Calculated properties

Ba₉Ge₄O (space group No. 87); SevenNet-0 (machine-learned potential); average volume per atom 37.0 Å3/atom
alpha-Mg2V2O7 (space group P21/c), -2% uniaxial strain along [010]; r2SCAN meta-GGA (remark: without LO-TO splitting); highest phonon wavenumber at q = 0 (without LO–TO splitting) 1007 cm^-1
LaY2Zn6Al6 (space group Fmmm); DFT (PBEsol); Debye temperature from elastic constants 399.3 K
Mn₂Pd₄InSb (space group No. 166); DFT (PBEsol); N(E) within ~0.2 eV of E_F 0.477 states/eV per atom; spin polarisation of the electronic states near the Fermi level -22.46 %; maximum local spin moment 3.976 μB
Ti₆C₃N₂ (space group No. 12), -1% equibiaxial strain in (010); GFN1-xTB (tight binding); energy difference ΔE with respect to the unstrained lattice 2.159 meV atom⁻¹; half-trace of the in-plane stress tensor (compression negative) -3.917 GPa
Rh₃Pt₂Ni (space group No. 12); DFT (PBEsol); formation energy from the elements 0.00 eV per atom
LaAgC (space group No. 129); MACE-MPA-0 (machine-learned potential); frequency of the lowest Γ-point optical mode (negative values denote imaginary frequencies) -126.2 cm^-1
CaCu₃O₄ (space group No. 65); HSE06 hybrid DFT (remark: doubtful); calculated E_g 2.60 eV